Calculated properties

We ran HSE06@PBE on trigonal MgGeNP (No. 156) (+2% uniaxial deformation along [11-20], cell otherwise fixed) and found that its theoretical energy band gap is 1.98 eV.